* IrHgF₆ in R3̄, No. 148: HSE06 computed bandgap energy 1.98 eV
* NbZrSe₃Te in Pm, No. 6: HSE06 computed bandgap energy 0.00 eV